Computed values

pristine TiN(100), reaction Ru(tmm)(CO)3 → Ru(tmm)(CO)2* + CO* (Ru(tmm)(CO)3 = tricarbonyl(trimethylenemethane)ruthenium) at a full inhibitor layer of ethanol (bound by EtOH → C2H5O* + ½ H2; 6.7 per nm²), 1.78 nm² periodic slab model by r2SCAN+rVV10 -> QTAIM charge of the reacting Ti atom at the transition state 1.87 e, QTAIM charge of the reacting Ru atom at the transition state 0.84 e, QTAIM charge of the reacting C atom at the transition state 1.22 e
bare anatase TiO$_2$(101), etch step CCl4(g) → CCl3 (near the surface, with no covalent bond to it) + Cl (on 1 Ti), where the CCl3 is held as a cation (CCl4 breaking its C-Cl bond), in-plane supercell area: 1.16 nm2 by r2SCAN+rVV10 (remark: the saddle may be that of another motion) -> Bader atomic charge of the reacting titanium atom in the transition-state structure 2.32 e, Bader atomic charge of the reacting oxygen atom in the transition-state structure -1.08 e, Bader atomic charge of the reacting carbon atom in the transition-state structure 0.48 e, Bader atomic charge of the reacting chlorine atom in the transition-state structure -0.65 e